Computed values

## otherwise clean 2×1-reconstructed Si(001) under an in-plane strain of −1.5%, reaction GeH3* → GeH2* + H* (decomposition of an adsorbed fragment; the group's H moves to a surface Si atom that is three or more bonds from its site, and its Ge atom bonds to a surface Si atom that is bonded to its site) at the two atoms of one dimer (Si-GeH3 and Si-H), surface cell area 2.29 nm²
rev-vdW-DF2//r2SCAN+rVV10 results
remark: r2SCAN+rVV10 missed its lab check on barriers; a bare dimer is flat rather than buckled in some state; a lower path may exist; its electronic state is in doubt; other bonds change too; the path was followed in a higher electronic state
activation barrier: 0.76 eV
reverse barrier: 0.60 eV
overall barrier (largest rise from any state to a later one): 0.76 eV

## β2 phase of the otherwise clean GaAs(001)-(2×4) surface, reaction C2H5* → H* + C2H4(g) (β-hydride elimination; the group's β H atom goes to a surface Ga atom that is bonded to its site) at the two atoms of one dimer (As-C2H5 and bare As), dimer in the top layer, surface cell of 2.55 nm²
HSE06-D3(BJ)//r2SCAN+rVV10 results
remark: not checked against measurements; the saddle covers only part of the step
activation barrier: 1.70 eV
reverse barrier (from an intermediate): 0.47 eV

## Si27C18O45H54 supercell representing low-k OSG (SiCOH) with 2 terminal methyls per 3 Si, reaction Si-O + HBr → Si-Br + H-O of one molecule with one Si-O bond, for the bond that gave the lowest TS in the search
r2SCAN+rVV10 results
remark: barely checked against measurements; the glass is a bond-switching model; probably about 0.2 eV too low, to judge by coupled cluster on molecules
activation barrier (from the molecule's lowest state beside the bond): 0.87 eV

## H/Si(001)-(2×1) with unrebonded SB-type steps, reaction H* + H* → H2(g) (recombinative desorption) at two neighbouring atoms of a step's edge (Si-H and Ge-H), surface cell area 4.73 nm²
rev-vdW-DF2//r2SCAN+rVV10 results
remark: r2SCAN+rVV10 missed its lab check on barriers; a spin crossing wasn't calculated; a state with two lone dangling bonds may have a lower, spin-polarized form
activation barrier: 1.89 eV
reverse barrier (from the adsorbed products): 0.03 eV